Simulation summary

With DFT-r2SCAN, we obtain for antipolar orthorhombic (Pbca) HfO2 doped with 6.25 cat.% Sr, charge-compensated by oxygen vacancies on 3.12% of the O sites (stress-free, one quasi-random Hf30Sr2O62 cell) (remark: not checked against measurements) an energy referenced to the polar Pca21 structure of -23.8 meV per formula unit.

With HSE06 on r2SCAN+rVV10 geometries, we obtain for tetragonal P42/nmc HfO2 with In and Nb substituting 6.25% and 6.25% of the cations, respectively (stress-free, one quasi-random Hf28In2Nb2O64 cell) (remark: the same calculation in r2SCAN+rVV10 missed its lab check; the tetragonal cell is distorted, and is tetragonal only on average) an energy referenced to the polar Pca21 structure of 55.5 meV per formula unit.

Calculations on neodymium-doped HfO2, monoclinic P21/c polymorph, 12.5% cation-site substitution, 3.12% of O sites vacant as compensation (stress-free, one quasi-random Hf28Nd4O62 cell) with r2SCAN+rVV10 (remark: not checked against measurements; the polar phase is strongly distorted) yield an energy referenced to the polar Pca21 structure of -10.3 meV per formula unit.

Calculations on Ge-substituted ZrO2 in the antipolar orthorhombic Pbca structure (3.12% of cation sites) with uncompensated vacancies on 3.12% of the O sublattice (stress-free, one quasi-random Zr31GeO62 cell) with DFT-PBEsol (remark: not checked against measurements) yield an energy referenced to the polar Pca21 structure of -0.2 meV per formula unit.

With r2SCAN+rVV10, we obtain for monoclinic ZrO2 (P21/c) with La on 6.25% of its metal sites, 1.56% of its O sites vacant as charge compensation and an extra 1.56% vacant without it (stress-free, one quasi-random Zr30La2O62 cell) (remark: not checked against measurements) an energy referenced to the polar Pca21 structure of -9.5 meV per formula unit.

Calculations on tetragonal P42/nmc HfO2 co-doped with Nb on 12.5% of cation sites and N on 6.25% of anion sites (stress-free, one quasi-random Hf28Nb4O60N4 cell) with DFT (LDA) (remark: the same calculation in r2SCAN+rVV10 missed its lab check) yield an energy referenced to the polar Pca21 structure of 64.7 meV per formula unit.

Calculations on HfO2:Sc,F (Pbcn, Sc cation fraction 3.12%, F anion fraction 1.56%) (stress-free, one quasi-random Hf31ScO63F cell) with DFT-PBEsol (remark: not checked against measurements) yield an energy referenced to the polar Pca21 structure of 65.9 meV per formula unit.

With HSE06 on r2SCAN+rVV10 geometries, we obtain for tetragonal P42/nmc HfO2 (stress-free) (remark: the same calculation in r2SCAN+rVV10 missed its lab check) an energy referenced to the polar Pca21 structure of 77.2 meV per formula unit.

With DFT-PBEsol, we obtain for Si-substituted ZrO2 in the antipolar orthorhombic Pbca structure (6.25% of cation sites) with uncompensated vacancies on 3.12% of the O sublattice (stress-free, one quasi-random Zr30Si2O62 cell) (remark: not checked against measurements) an energy referenced to the polar Pca21 structure of 18.7 meV per formula unit.

With HSE06 on r2SCAN+rVV10 geometries, we obtain for aluminum and tantalum co-doped o-HfO2 (Pbcn), dopant contents 12.5% Al and 12.5% Ta of cation sites (stress-free, one quasi-random Hf24Al4Ta4O64 cell) (remark: not checked against measurements) an energy referenced to the polar Pca21 structure of -57.4 meV per formula unit.

Calculations on antimony-doped ZrO2, monoclinic P21/c polymorph, 12.5% cation-site substitution, 3.12% of O sites vacant as compensation (stress-free, one quasi-random Zr28Sb4O62 cell) with DFT-PBEsol (remark: not checked against measurements) yield an energy referenced to the polar Pca21 structure of -28.1 meV per formula unit.

Calculations on barium-doped tetragonal Hf0.5Zr0.5O2 (space group P42/nmc) with Ba on 3.12% of its cation sites and compensating vacancies on 1.56% of its O sites (stress-free, one quasi-random Zr16Hf15BaO63 cell) with DFT-PBEsol (remark: the same calculation in r2SCAN+rVV10 missed its lab check; the tetragonal cell is distorted, and is tetragonal only on average) yield an energy referenced to the polar Pca21 structure of 31.3 meV per formula unit.

Calculations on centrosymmetric orthorhombic (Pbcn) HfO2 with Ce dopants on 12.5% of the metal sites (stress-free, one quasi-random Hf28Ce4O64 cell) with DFT-r2SCAN (remark: not checked against measurements) yield an energy referenced to the polar Pca21 structure of 24.1 meV per formula unit.

With HSE06 on r2SCAN+rVV10 geometries, we obtain for Pbcn-phase Hf0.5Zr0.5O2 with Mn substituting 3.12% of the cations, compensated by O vacancies at 1.56% of O sites (stress-free, one quasi-random Zr16Hf15MnO63 cell) (remark: not checked against measurements) an energy referenced to the polar Pca21 structure of 40.4 meV per formula unit.

Calculations on Nb,N-codoped monoclinic ZrO2 (P21/c) with Nb on 3.12% of cation sites and N on 1.56% of anion sites (stress-free, one quasi-random Zr31NbO63N cell) with DFT-r2SCAN (remark: not checked against measurements) yield an energy referenced to the polar Pca21 structure of -52.9 meV per formula unit.

Calculations on Ge-substituted Hf0.5Zr0.5O2 in the antipolar orthorhombic Pbca structure (3.12% of cation sites) with uncompensated vacancies on 1.56% of the O sublattice (stress-free, one quasi-random Zr16Hf15GeO63 cell) with r2SCAN+rVV10 (remark: not checked against measurements) yield an energy referenced to the polar Pca21 structure of -7.8 meV per formula unit.

Calculations on ZrO2:Ge (9.38 cat%) in the monoclinic P21/c phase (stress-free, one quasi-random Zr29Ge3O64 cell) with DFT-r2SCAN (remark: not checked against measurements; the polar phase is strongly distorted) yield an energy referenced to the polar Pca21 structure of -37.5 meV per formula unit.

Calculations on antipolar orthorhombic Hf0.5Zr0.5O2 (space group Pbca) in which yttrium substitutes for 6.25% of the cations and fluorine for 3.12% of the anions (stress-free, one quasi-random Hf15Zr15Y2O62F2 cell) with DFT-PBEsol (remark: not checked against measurements) yield an energy referenced to the polar Pca21 structure of -11.6 meV per formula unit.

Calculations on antipolar orthorhombic (Pbca) ZrO2 doped with 6.25 cat.% Al, charge-compensated by oxygen vacancies on 1.56% of the O sites (stress-free, one quasi-random Zr30Al2O63 cell) with DFT (LDA) (remark: not checked against measurements) yield an energy referenced to the polar Pca21 structure of 6.0 meV per formula unit.

Calculations on scandium and niobium co-doped o-Hf0.5Zr0.5O2 (Pbcn), dopant contents 12.5% Sc and 12.5% Nb of cation sites (stress-free, one quasi-random Hf12Zr12Sc4Nb4O64 cell) with HSE06 on r2SCAN+rVV10 geometries (remark: not checked against measurements) yield an energy referenced to the polar Pca21 structure of -14.4 meV per formula unit.

With DFT (LDA), we obtain for tetragonal HfO2 in P42/nmc with V at 12.5% of the cation sites and cation vacancies at 3.12% of the cation sites for charge neutrality (stress-free, one quasi-random Hf27V4O64 cell) (remark: the same calculation in r2SCAN+rVV10 missed its lab check; the tetragonal cell is distorted, and is tetragonal only on average) an energy referenced to the polar Pca21 structure of -14.5 meV per formula unit.

With DFT-PBEsol, we obtain for La/Nb-codoped ZrO2 in the antipolar Pbca phase, 6.25 cation% La and 6.25 cation% Nb (stress-free, one quasi-random Zr28La2Nb2O64 cell) (remark: not checked against measurements) an energy referenced to the polar Pca21 structure of -9.9 meV per formula unit.

Calculations on manganese-doped tetragonal HfO2 (space group P42/nmc) with Mn on 6.25% of its cation sites and compensating vacancies on 3.12% of its O sites (stress-free, one quasi-random Hf30Mn2O62 cell) with DFT-PBEsol (remark: the same calculation in r2SCAN+rVV10 missed its lab check; the tetragonal cell is distorted, and is tetragonal only on average) yield an energy referenced to the polar Pca21 structure of 15.0 meV per formula unit.

With DFT-r2SCAN, we obtain for ZrO2:Ca,Mo (3.12 and 3.12 cat%, respectively) in the monoclinic P21/c phase (stress-free, one quasi-random Zr30CaMoO64 cell) (remark: not checked against measurements) an energy referenced to the polar Pca21 structure of -43.3 meV per formula unit.